Simulation summary

r2SCAN gives the (101) surface of La3Zn3As3N2 in P21/m a molecular CH4 adsorption energy (DFT, r2SCAN) of -0.16 eV.
r2SCAN predicts that the (0001) surface of Ta4Fe3 in P6/mmm, #191 has a molecular CH4 adsorption energy (DFT, r2SCAN) of -0.17 eV.
r2SCAN predicts that the (0001) surface of Eu3Ni7B2 in R-3m, #166 has a molecular CH4 adsorption energy (DFT, r2SCAN) of -0.14 eV.
r2SCAN gives the (101) surface of TaNbSi in Fmmm, #69 a molecular CH4 adsorption energy (DFT, r2SCAN) of -0.32 eV.
r2SCAN gives the (001) surface of Na17CaMg18RhBi17 in P4mm, #99 a molecular CH4 adsorption energy (DFT, r2SCAN) of -0.11 eV.
r2SCAN gives the (0001) surface of Y3Zr2Sn3 in P6_3/mcm, #193 a molecular CH4 adsorption energy (DFT, r2SCAN) of -0.22 eV.
r2SCAN gives the (10-10) surface of Sc5Ru3 in P6_3/mcm, #193 a molecular CH4 adsorption energy (DFT, r2SCAN) of -0.13 eV.
r2SCAN predicts that the (0001) surface of Er3Ni7B2 in P6_3/mmc, #194 has a molecular CH4 adsorption energy (DFT, r2SCAN) of -0.21 eV.
r2SCAN predicts that the (110) surface of Ti2RuO6 in P4_2/mnm, #136 has a molecular CH4 adsorption energy (DFT, r2SCAN) of -0.40 eV.
r2SCAN gives the (511) surface of PtIn32Sb31 in Cm, #8 a molecular CH4 adsorption energy (DFT, r2SCAN) of -0.17 eV.
r2SCAN gives the (211) surface of Li4Pt7As6 in Im-3m, #229 a molecular CH4 adsorption energy (DFT, r2SCAN) of -0.21 eV.
r2SCAN gives the (0001) surface of Ni3Pt4 in R3 a molecular CH4 adsorption energy (DFT, r2SCAN) of -0.09 eV.
r2SCAN predicts that the (110) surface of AlTaO4 (aluminum tantalate) in P-42_1m, #113 has a molecular CH4 adsorption energy (DFT, r2SCAN) of -0.36 eV.
r2SCAN predicts that the (11-20) surface of Bi3InTe6 in R3m, #160 has a molecular CH4 adsorption energy (DFT, r2SCAN) of -0.09 eV.
r2SCAN gives the (001) surface of SnIr2Te2Se in P2_1, #4 a molecular CH4 adsorption energy (DFT, r2SCAN) of -0.09 eV.
r2SCAN predicts that the (10-10) surface of Ti5Si3B in P6_3/mcm, #193 has a molecular CH4 adsorption energy (DFT, r2SCAN) of -0.05 eV.
r2SCAN predicts that the (0001) surface of In2As3P3 in R3m, #160 has a molecular CH4 adsorption energy (DFT, r2SCAN) of -0.15 eV.
r2SCAN gives the (111) surface of LiThCu4 in F-43m a molecular CH4 adsorption energy (DFT, r2SCAN) of -0.18 eV.
r2SCAN gives the (001) surface of InTh5Te4 in P2/m, #10 a molecular CH4 adsorption energy (DFT, r2SCAN) of -0.21 eV.
r2SCAN predicts that the (010) surface of Sr5N3 in Cmcm, #63 has a molecular CH4 adsorption energy (DFT, r2SCAN) of -0.10 eV.
r2SCAN predicts that the (10-11) surface of CaHf31C16N16 in R3m, #160 has a molecular CH4 adsorption energy (DFT, r2SCAN) of -0.14 eV.
r2SCAN predicts that the (010) surface of La2Tl in Pnma, #62 has a molecular CH4 adsorption energy (DFT, r2SCAN) of -0.20 eV.
r2SCAN gives the (101) surface of Li2IrGa6As7 in C2 a molecular CH4 adsorption energy (DFT, r2SCAN) of -0.12 eV.
r2SCAN predicts that the (112) surface of NdNiGe in I41md has a molecular CH4 adsorption energy (DFT, r2SCAN) of -0.19 eV.